Q: What does LDA give for a FeB-type HfSi(100) slab (13.6 Å slab)?
A: The surface energy is 2.81 J/m².

Q: What does PBE give for an isolated sheet of B₃P₂N?
A: The mean in-plane Young's modulus of the sheet is 164.3 N/m.

Task: estimate the PBEsol result for the neutral point defect In_Ga in InGaS₃ in R32, No. 155 (30-site supercell).
Answer: mean outward shift of the defect site's first shell of neighbours 0.102 Å and largest shift of a host atom 0.133 Å

Q: What does LDA give for a KTiPBr(112̄0) slab in R3m, No. 160 (3.8 Å slab) (remark: doubtful: it includes the strain energy of another functional's geometry)?
A: The surface energy is 0.48 J/m².

Task: estimate the r2SCAN result for the (100) surface of B19 WIr in Pmma (13.3 Å film).
Answer: mean distance to the nearest neighbour 2.660 Å, distance between the film's outermost nuclei 11.09 Å and shortest distance between two atoms 2.633 Å

Task: estimate the HSE06 result for an isolated sheet of Ge₂SbBiSe₅ in P3m1, No. 156 (1L) (remark: doubtful).
Answer: ionization potential 5.59 eV

Q: What does PBE give for Cu₄Zn₂ZrGeS₈ in Amm2, No. 38?
A: The volume is 19.9 Å³ per atom.

Task: estimate the r2SCAN result for an isolated sheet of Hf₂Zr₃S₁₀ in C2/m, No. 12 (N = 2 layers).
Answer: calculated band gap 1.47 eV

Q: What does r2SCAN+rVV10 give for Nb₆Si₂CN₃ in Amm2, No. 38?
A: The density of states within about 0.4 eV of the Fermi level is 0.453 states/eV per atom.

Task: estimate the WC result for a FeSi-type CoSi(001) slab (4.4 Å slab).
Answer: work function 4.49 eV
In the lab, CoSi (P213) shows a work function of 4.87 eV (polycrystal).

Task: estimate the BLYP result for a TiNiGeSi(100) slab in Pmn2₁, No. 31 (5.8 Å slab).
Answer: work function 3.92 eV

Q: What does PBEsol give for a PdNiSi₂(100) slab in Pmn2₁, No. 31 (5.1 Å slab)?
A: The density of states within about 0.2 eV of the Fermi level is 0.384 states/eV per atom.

Q: What does PBEsol give for a neutral Ge-on-Si antisite (site 2 of 2) in Pt8GeSi3 in C2/m (24-atom cell)?
A: The density of states within about 0.4 eV of the Fermi level is 0.260 states/eV per atom.

Task: estimate the PBE result for a TaNbN₂(112̄0) slab in P6̄m2, No. 187 (5.9 Å slab).
Answer: work function 4.21 eV

Task: estimate the r2SCAN result for the neutral point defect Pdᵢ in Pd (27-site supercell) (remark: doubtful).
Answer: density of states within about 0.4 eV of the Fermi level 1.448 states/eV per atom

Task: estimate the revPBE result for Cd2SSe in P4/mmm (remark: doubtful: it includes the strain energy of another functional's geometry).
Answer: energy of formation -0.39 eV per atom